RPBE on r2SCAN+rVV10 geometries run on single Cu atom on suspended single-layer 1T-PtSe2 with one V_Se in the top face (remark: the same calculation in r2SCAN+rVV10 missed its lab check; the highest hop lies on one face, not in the crossing) finished: transition-state energy for penetration relative to the free atom = -1.21 eV, energy relative to an adatom on the pristine sheet at the transition state for passing through = -0.01 eV
r2SCAN+rVV10 on rev-vdW-DF2 geometries run on single Y atom on freestanding 1H-TaS2 monolayer with an S divacancy formed by removing the top and bottom S atoms of one column (remark: this method missed its lab check; noisy, as this method makes the sheet falsely magnetic) finished: transition-state energy for penetration relative to the free atom = -3.89 eV, energy relative to an adatom on the pristine sheet at the transition state for passing through = 2.63 eV
rev-vdW-DF2 on r2SCAN+rVV10 geometries run on single Cu atom on suspended single-layer 1H-MoTe2 with one V_Te in the top face (remark: the same calculation in r2SCAN+rVV10 missed its lab check; the highest hop lies on one face, not in the crossing) finished: transition-state energy for penetration relative to the free atom = -1.16 eV, energy relative to an adatom on the pristine sheet at the transition state for passing through = 0.14 eV
RPBE on r2SCAN+rVV10 geometries run on single Pt atom on freestanding 1H-MoSe2 monolayer with an Se divacancy formed by removing the top and bottom Se atoms of one column (remark: the same calculation in r2SCAN+rVV10 missed its lab check; the top is a crossing of two electronic states) finished: transition-state energy for penetration relative to the free atom = -2.65 eV, energy relative to an adatom on the pristine sheet at the transition state for passing through = -0.61 eV
rev-vdW-DF2 on r2SCAN+rVV10 geometries run on one rhenium atom on an unsupported, defect-free monolayer of 1H-MoS2 (remark: the same calculation in r2SCAN+rVV10 missed its lab check; the top is a crossing of two electronic states; a second code binds it more weakly) finished: transition-state energy for penetration relative to the free atom = -0.32 eV
r2SCAN+rVV10 run on lone iridium (Ir) atom on free-standing monolayer h-BN with a six-atom vacancy (one ring) singly H-terminated at each of 6 rim atoms (remark: this method missed its lab check; the top is a crossing of two electronic states) finished: transition-state energy for penetration relative to the free atom = -1.37 eV, energy of the penetration transition state referenced to bulk Ir = 6.21 eV, energy relative to an adatom on the pristine sheet at the transition state for passing through = -0.30 eV
RPBE on r2SCAN+rVV10 geometries run on isolated Rh atom on free-standing monolayer 1H-MoS2 stretched biaxially by 4%, with two closest-spaced S vacancies on opposite faces (remark: the same calculation in r2SCAN+rVV10 missed its lab check; may not be converged) finished: transition-state energy for penetration relative to the free atom = -3.54 eV, energy relative to an adatom on the pristine sheet at the transition state for passing through = -0.93 eV
RPBE-D3(0) on r2SCAN+rVV10 geometries run on individual Se atom on a suspended, defect-free single-layer h-BN membrane (remark: r2SCAN+rVV10 missed the one such barrier measured; bonds of the sheet break open; partly strain, at r2SCAN+rVV10's lattice constant) finished: transition-state energy for permeation relative to the free atom = 6.63 eV
r2SCAN+rVV10 on rev-vdW-DF2 geometries run on single Li atom on freestanding 1H-NbS2 monolayer with an S divacancy formed by removing the top and bottom S atoms of one column (remark: this method missed its lab check; noisy, as this method makes the sheet falsely magnetic) finished: transition-state energy for penetration relative to the free atom = -0.70 eV, energy relative to an adatom on the pristine sheet at the transition state for passing through = 2.96 eV
rev-vdW-DF2 on r2SCAN+rVV10 geometries run on individual H atom on a suspended, defect-free single-layer h-BN membrane (remark: r2SCAN+rVV10 missed the one such barrier measured; bonds of the sheet break open; partly strain, at r2SCAN+rVV10's lattice constant) finished: transition-state energy for permeation relative to the free atom = 2.82 eV, energy relative to ½ H2 (at the transition state for passing through) = 5.24 eV
HSE06+rVV10 on r2SCAN+rVV10 geometries run on Ta adatom on free-standing 1L 1H-MoSe2 with one top-face Se atom exchanged for O (remark: the same calculation in r2SCAN+rVV10 missed its lab check; the atom pulls one of the sheet's from its place) finished: transition-state energy for penetration relative to the free atom = -3.43 eV, energy relative to an adatom on the pristine sheet at the transition state for passing through = -1.03 eV
r2SCAN+rVV10 run on one K atom on free-standing monolayer 1H-MoTe2 with two Te vacancies, one in each face and as close as they can be (remark: this method missed its lab check; the highest hop lies on one face, not in the crossing) finished: transition-state energy for penetration relative to the free atom = 0.23 eV, energy of the penetration transition state referenced to bulk K = 1.15 eV, energy relative to an adatom on the pristine sheet at the transition state for passing through = 1.74 eV
RPBE on r2SCAN+rVV10 geometries run on free-standing monolayer 1T-PtSe2 with one Pt vacancy and one adsorbed Ti atom (remark: the same calculation in r2SCAN+rVV10 missed its lab check; may not be converged; the atom pulls one of the sheet's from its place) finished: transition-state energy for penetration relative to the free atom = -4.77 eV
rev-vdW-DF2 on r2SCAN+rVV10 geometries run on Mo adatom on free-standing 1L 1H-WS2 with one top-face S atom exchanged for O (remark: the same calculation in r2SCAN+rVV10 missed its lab check) finished: transition-state energy for penetration relative to the free atom = 1.47 eV, energy relative to an adatom on the pristine sheet at the transition state for passing through = 2.45 eV
rev-vdW-DF2 on r2SCAN+rVV10 geometries run on one molybdenum atom on an unsupported, defect-free monolayer of 1H-MoS2 (remark: the same calculation in r2SCAN+rVV10 missed its lab check; the saddle is unconfirmed) finished: transition-state energy for penetration relative to the free atom = 0.16 eV
r2SCAN+rVV10 run on single Pd atom on freestanding pristine monolayer 1T-HfSe2 (remark: this method missed its lab check; may not be converged) finished: transition-state energy for penetration relative to the free atom = -1.60 eV, energy of the penetration transition state referenced to bulk Pd = 2.84 eV